Calculated properties

L10 AuCu in P4/mmm, -1.6% uniaxial strain along [001] by DFT-PBEsol (remark: doubtful: the k-mesh, or the interpolation on it, may be too coarse) => E_strained − E_unstrained 1.385 meV/atom, uniaxial stress (+ tensile, − compressive) -1.160 GPa
Zr6AgGa in Pm-3 by DFT-PBEsol => formation energy -0.23 eV/atom
Mg2ZnO3 in Cc, monoclinic, +2.4% (001) biaxial strain by DFT-PBEsol (remark: without LO-TO splitting) => maximum zone-center phonon frequency (no LO-TO splitting) 523 cm^-1
SrRhSn in P4/nmm, +3% uniaxial strain along [110] by DFT-HSE06 => density of states within about 0.2 eV of the Fermi energy 0.673 states/eV per atom, E_strained − E_unstrained 7.354 meV/atom, uniaxial stress (+ tensile, − compressive) 1.979 GPa
SrCaZn2Si2 in P-3m1 by HSE12s => computed E_gap 0.00 eV
V2Mo2SSe7 in P3m1, trigonal by r2SCAN+SOC => magnetic moment 0.16 μ_B/atom
zinc-blende mercuric telluride, -1% [111] uniaxial strain by DFT-r2SCAN => lattice parameter a 6.565 Å, ρ 7.706 g/cc, average distance from each atom to its closest neighbor 2.840 Å, d_min(Hg–first shell) 2.840 Å, d_max from Hg to its first coordination shell 2.844 Å, mean strain normal to the load axis 0.295 % [expt.: unstrained HgTe (zincblende, F-43m): a = 6.42 Å (300 K), density 8.1 g/cm³ (300 K)]
ScRhIr2 in P4/mmm by optB88-vdW => formation energy -0.66 eV/atom